First-principles data

compound	system	method	remark	energy of the uncleaved crystal above the bulk monoclinic phase (space group P21/c) [meV per cation]
a free-standing (100) film of 4 cation layers cut from cubic (Fm-3m) ZrO2	bare	r2SCAN on r2SCAN+rVV10 geometries	not checked against measurements	167.6
a free-standing (100) film of 2 cation layers cut from polar orthorhombic (Pca21) HfO2	polar axis c, bare	r2SCAN on r2SCAN+rVV10 geometries	not checked against measurements	61.7
t-Hf0.5Zr0.5O2 (112) slab in vacuum (P42/nmc, 6 cation layers)	Miller indices referred to a 3.6 × 3.6 × 5.2 Å cell, alternating Hf and Zr planes, clean surface	r2SCAN+rVV10	not checked against measurements	94.9